First-principles data

formula, space group, system, method, E_f [eV]
La3Pd3Cu2, Cmcm, "neutral palladium vacancy (VPd), under palladium-rich conditions", DFT (r2SCAN), 1.63
Ag3VO4, C2/c, "neutral O vacancy, O-rich", r2SCAN+rVV10, 2.94
Cd2TeSe, P-4m2, "neutral cadmium vacancy (VCd), under cadmium-rich conditions", r2SCAN+rVV10, 2.92
Mg2Pt3In, Cmmm, "neutral magnesium vacancy (VMg), under magnesium-rich conditions", DFT (r2SCAN), 2.16
β-silicon nitride, -, "neutral nitrogen vacancy (VN), under nitrogen-rich conditions", DFT (r2SCAN), 5.81
AgTaO3, R-3c, "neutral O vacancy, O-rich", DFT (r2SCAN), 4.90
B1 lithium chloride, -, "neutral lithium vacancy (VLi), under lithium-rich conditions", DFT (r2SCAN), 5.30
Ga2Si2O7, P2_1/c, "neutral oxygen vacancy (VO), under oxygen-rich conditions", DFT (r2SCAN), 4.98
silver sulfide, Cmcm, "neutral silver vacancy (VAg), under silver-rich conditions", r2SCAN+rVV10, 0.74
Bi3O3S, R-3, "neutral bismuth vacancy (VBi), under bismuth-rich conditions", DFT (r2SCAN), -0.65
TiV2O4, P-1, "neutral vanadium vacancy (Vac_V), under vanadium-rich conditions", r2SCAN+U, 1.52
chalcopyrite silver aluminum telluride, -, "neutral aluminum vacancy (VAl), under aluminum-rich conditions", DFT (r2SCAN), 3.39
CsCl-type ScRh, -, "neutral rhodium vacancy (VRh), under rhodium-rich conditions", DFT (r2SCAN), 2.58
Au2Bi3, P6_3/mmc, "neutral bismuth vacancy (VBi), under bismuth-rich conditions", r2SCAN+rVV10, 0.72
Y6Cu2Ag, P-62m, "neutral Cu vacancy, Cu-rich", r2SCAN+rVV10, 0.73
LuAuAl, Pnma, "neutral aluminum vacancy (VAl), under aluminum-rich conditions", DFT (r2SCAN), 1.97